Calculated properties

Ge(111), with one H on each top Ge atom, etch step (*Ge)SiH2Cl + HF(g) → *GeH + SiH2ClF(g) (HF breaking the last Si-Ge back bond), 1.25 nm² cell; HSE06-D3(BJ)//r2SCAN+rVV10 (remark: its k-points omit Γ, so the gap may be too wide); computed pre-reaction bandgap of the thin slab with surface states 1.82 eV; highest occupied level of the slab relative to the vacuum level before reaction -5.01 eV; E_LUMO (slab, before reaction, vs. vacuum) -3.19 eV; computed E_gap (thin slab, incl. surface states, TS) 1.83 eV; computed thin-slab band gap including surface states after the reaction step and removal of any gaseous product 1.82 eV; highest occupied orbital energy ε_HOMO of the slab relative to E_vac (post-step, any volatile product removed) -4.87 eV